Calculated properties

r2SCAN+rVV10 run on VP2S6 (P1) finished: in-plane hole effective mass m*h,∥ = 2.4 m_e, hole DOS effective mass = 2.6 m_e, NV (300 K) = 1.1e+20 cm^-3, splitting between the top valence band and the next same-spin band = 0.12 eV, ΔE to VB top of opposite spin = 0.21 eV
r2SCAN+U+rVV10 run on GdCrCl6 (C2) finished: in-plane hole effective mass m*h,∥ = 6.0 m_e, hole DOS effective mass = 3.8 m_e, NV (300 K) = 1.9e+20 cm^-3, splitting between the top valence band and the next same-spin band = 0.12 eV, ΔE to VB top of opposite spin = 0.23 eV
r2SCAN+rVV10 run on NpCl3F (C2/m) finished: in-plane hole effective mass m*h,∥ = 4.7 m_e, hole DOS effective mass = 5.5 m_e, NV (300 K) = 3.3e+20 cm^-3, splitting between the top valence band and the next same-spin band = 0.06 eV, ΔE to VB top of opposite spin = 0.97 eV
r2SCAN+rVV10 run on NdUBr6 (Amm2) finished: in-plane hole effective mass m*h,∥ = 1.4 m_e, hole DOS effective mass = 4.6 m_e, NV (300 K) = 2.5e+20 cm^-3, splitting between the top valence band and the next same-spin band = 0.19 eV, ΔE to VB top of opposite spin = 2.35 eV
r2SCAN+rVV10 run on Li2PuCl8 (C2/m) finished: in-plane hole effective mass m*h,∥ = 3.2 m_e, hole DOS effective mass = 5.9 m_e, NV (300 K) = 3.6e+20 cm^-3, splitting between the top valence band and the next same-spin band = 0.11 eV, ΔE to VB top of opposite spin = 0.52 eV
r2SCAN+U+rVV10 run on GdCrI6 (C2) finished: in-plane hole effective mass m*h,∥ = 2.4 m_e, hole DOS effective mass = 1.5 m_e, NV (300 K) = 4.7e+19 cm^-3, splitting between the top valence band and the next same-spin band = 0.01 eV, ΔE to VB top of opposite spin = 0.11 eV
r2SCAN+U+rVV10 run on InTiSn2Cl8 (P-1) finished: in-plane hole effective mass m*h,∥ = 4.3 m_e, hole DOS effective mass = 2.6 m_e, NV (300 K) = 1e+20 cm^-3, splitting between the top valence band and the next same-spin band = 0.16 eV, ΔE to VB top of opposite spin = 0.22 eV
r2SCAN+rVV10 run on C22H24Eu2O16 (P-1) finished: in-plane hole effective mass m*h,∥ = 12 m_e, hole DOS effective mass = 7.8 m_e, NV (300 K) = 5.4e+20 cm^-3, splitting between the top valence band and the next same-spin band = 0.00 eV, ΔE to VB top of opposite spin = 0.04 eV
r2SCAN+rVV10 run on KUI2Br8 (P-1) finished: in-plane hole effective mass m*h,∥ = 7.2 m_e, hole DOS effective mass = 9.0 m_e, NV (300 K) = 6.8e+20 cm^-3, splitting between the top valence band and the next same-spin band = 0.00 eV, ΔE to VB top of opposite spin = 0.01 eV
r2SCAN+rVV10 run on KHfH2Cl8 (P-1) finished: in-plane hole effective mass m*h,∥ = 8.2 m_e, hole DOS effective mass = 9.7 m_e, NV (300 K) = 7.6e+20 cm^-3, splitting between the top valence band and the next same-spin band = 0.05 eV, ΔE to VB top of opposite spin = 0.03 eV
r2SCAN+rVV10 run on AgVP2Se6 (P1) finished: in-plane hole effective mass m*h,∥ = 1.1 m_e, hole DOS effective mass = 1.3 m_e, NV (300 K) = 3.7e+19 cm^-3, splitting between the top valence band and the next same-spin band = 0.24 eV, ΔE to VB top of opposite spin = 0.14 eV
r2SCAN+rVV10 run on K(O2)4 (P1) finished: in-plane hole effective mass m*h,∥ = 2.3 m_e, hole DOS effective mass = 2.8 m_e, NV (300 K) = 1.2e+20 cm^-3, splitting between the top valence band and the next same-spin band = 2.63 eV, ΔE to VB top of opposite spin = 1.10 eV
r2SCAN+U+rVV10 run on Mn5FeO12 (C2/m) finished: in-plane hole effective mass m*h,∥ = 3.2 m_e, hole DOS effective mass = 3.7 m_e, NV (300 K) = 1.8e+20 cm^-3, splitting between the top valence band and the next same-spin band = 0.33 eV, ΔE to VB top of opposite spin = 0.17 eV
r2SCAN+rVV10 run on MgUCl6 (C2/m) finished: in-plane hole effective mass m*h,∥ = 12 m_e, hole DOS effective mass = 10 m_e, NV (300 K) = 8.3e+20 cm^-3, splitting between the top valence band and the next same-spin band = 0.00 eV, ΔE to VB top of opposite spin = 1.80 eV
r2SCAN+rVV10 run on MgPuBr4 (P2/m) finished: in-plane hole effective mass m*h,∥ = 6.9 m_e, hole DOS effective mass = 10 m_e, NV (300 K) = 8.5e+20 cm^-3, splitting between the top valence band and the next same-spin band = 0.06 eV
r2SCAN+U+rVV10 run on AgCo2F12 (P-1) finished: in-plane hole effective mass m*h,∥ = 6.9 m_e, hole DOS effective mass = 7.2 m_e, NV (300 K) = 4.8e+20 cm^-3, splitting between the top valence band and the next same-spin band = 0.18 eV, ΔE to VB top of opposite spin = 0.06 eV